| Crystal | System | Theory | Remark | Result |
|---|---|---|---|---|
| Pd substituted at the Ta position in non-crystalline TaB$_{2}$ | mean across local environments, one per site | PBEsol on r2SCAN geometries | not checked against measurements; a learned potential made the glass | substitution energy relative to bulk Pd and bulk Ta 1.74 eV |
| Pd in place of one Al atom 5.3 Å below the Al-terminated Al3Ta(110) surface | - | rev-vdW-DF2 | this method missed its lab check on pure metals | substitution energy of Pd for Al relative to bulk Pd and bulk Al -0.30 eV |
| substitutional H at the Si site 4.2 Å below the Si-terminated (011) surface of MnP-type RhSi | axes b < a < c, H sits at the side of the vacancy, whose formation is included | BEEF-vdW on rescaled rev-vdW-DF2 geometries | the same calculation in rev-vdW-DF2 missed its lab check on pure metals | substitution energy of H for Si, H from gaseous ½ H$_{2}$, Si returned to solid Si 2.56 eV |
| Si/Ti-terminated (210) face of TiSi with one indium atom substituted at a top-layer silicon site | axes b < c < a | rev-vdW-DF2 | this method missed its lab check on pure metals | substitution energy of In for Si (In referenced to gas-phase InH$_{3}$ minus 3/2 H$_{2}$, Si to solid Si) -1.08 eV; solute segregation energy (zero at the corresponding site 5.0 Å deep, negative where this site is more stable) -1.24 eV |
| Re substituted at the W position in non-crystalline W$_{36}$Si$_{14}$N$_{50}$ | mean across local environments, one per site | PBEsol on r2SCAN geometries | not checked against measurements; a learned potential made the glass | substitution energy relative to bulk Re and bulk W 0.32 eV |
| Hf_Co in CoSi$_{2}$(110) (Co/Si-terminated, site depth 1.9 Å) | Hf displaced from the lattice site after relaxation | RPBE on rescaled rev-vdW-DF2 geometries | the same calculation in rev-vdW-DF2 missed its lab check on pure metals; a host atom moved far off its site; metastable, as the impurity lies lower away from the site | ΔE for host + Hf(s) → host with Hf replacing one Co + Co(s, ferromagnetic) 1.22 eV; solute segregation energy (zero at the corresponding site 3.8 Å deep, negative where this site is more stable) -0.97 eV |
| Ti on W's site in amorphous W64B20N16 | mean over sites | r²SCAN | not checked against measurements; a learned potential made the glass | substitution energy relative to bulk Ti and bulk W -1.27 eV |
| In in place of one Si atom 3.3 Å below the Ni/Si-terminated NiSi(010) surface | axes b < a < c | r2SCAN+rVV10 on rescaled rev-vdW-DF2 geometries | the same calculation in rev-vdW-DF2 missed its lab check on pure metals | substitution energy of In for Si (In referenced to gas-phase InH$_{3}$ minus 3/2 H$_{2}$, Si to solid Si) -0.79 eV; solute segregation energy (zero at the corresponding site 5.0 Å deep, negative where this site is more stable) -0.15 eV |